Crystal; Space group; System; Functional; Remark; Result
Li2ClI; I-42d; -; mBJ; -; calculated smallest direct gap 6.337 eV
orthorhombic GaAu₃Ca₂; Pmm2; -; OFR2; doubtful; density of states within about 0.2 eV of the Fermi level 0.471 states/eV per atom
tetragonal ordered In₀.₅Ga₀.₁₂₅Al₀.₃₇₅As; I-4m2; -; r2SCAN+D4; doubtful: it includes the strain energy of another functional's geometry; formation energy -0.46 eV/atom
tetragonal Pd₂BaP₄; I4/mmm; at the lattice parameters of BaNi₂P₄; r²SCAN; -; resistivity at 300 K 32.7 μΩ cm
CsRbSe; P4/nmm; -; PET-OMAD-S (machine-learned potential); -; "elastic constant C44 4.82 GPa; Poisson's ratio (Hill average) 0.313; longitudinal speed of sound in a polycrystal 2.326 km/s; transverse speed of sound in a polycrystal 1.213 km/s; elastic Debye temperature 117.2 K"
orthorhombic Ni₂Nb; Cmcm; -; rMGGAC; -; calculated band gap 0.00 eV
Li3Tl; Fm-3m; at 4.5 GPa; HSE06; -; calculated band gap 0.00 eV
orthorhombic Cs₂SeS₂; Cmc2₁; -; LDA; -; hole mass (harmonic mean over directions) 1.677 m_e